First-principles data

Task: estimate the PET-OMat-S (machine-learned potential) result for TaRh2 in Immm, orthorhombic.
Answer: G_VRH 72.85 GPa, E_Hill 197.4 GPa, νH 0.355, polycrystalline longitudinal sound velocity 4.824 km s⁻¹, transverse sound velocity vt of the polycrystalline aggregate 2.288 km s⁻¹ and θD from the mean sound velocity 308.1 K

Task: estimate the PET-MAD-S 1.6 (machine-learned potential) result for Rb2K2Zn2SiGe in Cm, monoclinic (ordered, space group Cm, 67% unlike pairs).
Answer: G_VRH 7.60 GPa, E_Hill 19.68 GPa, Γ-point frequency of the computational cell's topmost phonon branch 355.3 cm-1, energy relative to the ordered Amm2 structure 0.193 meV atom⁻¹, νH 0.295 and polycrystalline longitudinal sound velocity 2.931 km s⁻¹

Task: estimate the PET-OMat-S (machine-learned potential) result for W3Ta2NbAl2 in Pm.
Answer: G_VRH 86.72 GPa, E_Hill 227.1 GPa, νH 0.309, polycrystalline longitudinal sound velocity 4.866 km s⁻¹, transverse sound velocity vt of the polycrystalline aggregate 2.557 km s⁻¹ and θD from the mean sound velocity 333.8 K

Q: What does SevenNet-0 (machine-learned potential) give for Mg2YSbO6 in R3, rhombohedral?
A: The G_VRH is 71.28 GPa, the E_Hill is 183.1 GPa, the elastic stiffness c11 is 244.0 GPa, the elastic stiffness c12 is 106.5 GPa, the elastic stiffness c13 is 89.89 GPa and the elastic stiffness c33 is 218.9 GPa.

Q: What does PET-MAD-S 1.6 (machine-learned potential) give for InAlBAs3 in P3m1 (P3m1 order with 50% unlike pairs)?
A: The G_VRH is 42.08 GPa, the E_Hill is 106.0 GPa, the elastic stiffness c11 is 125.7 GPa, the elastic stiffness c12 is 42.45 GPa, the elastic stiffness c13 is 39.77 GPa and the elastic stiffness c33 is 170.2 GPa.

Task: estimate the SevenNet-l3i5 (machine-learned potential) result for Mn2FeInN in P4/mmm, tetragonal.
Answer: G_VRH 66.54 GPa, E_Hill 181.1 GPa, elastic stiffness c11 374.1 GPa, elastic stiffness c12 247.2 GPa, elastic stiffness c13 114.8 GPa and elastic stiffness c33 303.8 GPa

Q: What does PET-OMAD-S (machine-learned potential) give for Li3LaAg4 in R-3m, rhombohedral?
A: The G_VRH is 11.78 GPa, the E_Hill is 32.35 GPa, the elastic stiffness c11 is 66.67 GPa, the elastic stiffness c12 is 29.96 GPa, the elastic stiffness c13 is 30.68 GPa and the elastic stiffness c33 is 66.19 GPa.

Q: What does MACE-MPA-0 (machine-learned potential) give for Rh7Ni2 in P-31m, trigonal?
A: The G_VRH is 124.7 GPa, the E_Hill is 322.8 GPa, the elastic stiffness c11 is 455.6 GPa, the elastic stiffness c12 is 181.5 GPa, the elastic stiffness c13 is 154.2 GPa and the elastic stiffness c33 is 458.3 GPa.